DFT (r2SCAN) gives GaCdAsS (space group R3m) a calculated density of 5.02 g/cc, an E_compound − E_competing phases of 12 meV per atom and a cohesive energy E_c of 3.05 eV/atom.

r2SCAN+rVV10 gives 3R-WS2 (space group R3m) a static k value of 11.

r2SCAN with independent particles and HSE06's gap, where absorption reaches 1 per μm predicts that GeICl (space group P21/m) (gap: HSE06, wavelength: 589, thickness: 500) (remark: by direct transitions alone, 0.05 eV above the indirect gap) has a photon energy at which the absorption coefficient reaches 1 μm⁻¹ of 1.37 eV.

DFT-PBEsol predicts that Sc4Se4S (space group I4/m) (wavelength: 633, thickness: 200) has a CIELAB a* of -2, a CIE 1976 colour parameter b* of -3, a C* of 4, a solar-weighted absorptance of a planar surface of 62 %, a visible light transmittance of a film 200 nm thick of 1 % and a hyperbolic window width ΔE of 0.00 eV.

DFT (r2SCAN) gives Al2ScO3N (space group R3m) an ion-clamped dielectric constant of 3.89, a lowest optical phonon frequency of 174 cm^-1, a top of the phonon spectrum at Γ with the LO–TO correction applied of 852 cm^-1, a refractive index for light polarised along the slowest principal axis of 1.99 and a largest principal Born effective charge of Sc of 4.14 e.

hybrid DFT (HSE06) predicts that delafossite AgLuO2 (space group R-3m) has a theoretical E_gap of 3.5 eV.

r2SCAN+rVV10 predicts that PtBa3Te2 (space group Immm) has a static k value of 20.

r2SCAN, with a core hole predicts that CdRh (space group Pm-3m) (element: Rh) has a mean Rh 3d5/2 core-level binding energy from core-hole calculations of 305.76 eV and a site-to-site spread in Rh 3d5/2 binding energy (max − min) of 0.00 eV.

hybrid DFT (HSE06) predicts that InGeS3 (space group R-3) has a theoretical E_g^dir of 2.71 eV.

r2SCAN+rVV10 predicts that NaK2BAs2 (space group Immm) has a formation enthalpy of -0.4 eV/atom.

DFT (r2SCAN) predicts that L21 InPd2Tb (remark: 4f moments left out) has a magnetic moment per atom of 0.0 Bohr magnetons per atom.

r2SCAN+rVV10 gives K2TlSbS3 (space group Cm) a formation enthalpy of -0.9 eV/atom.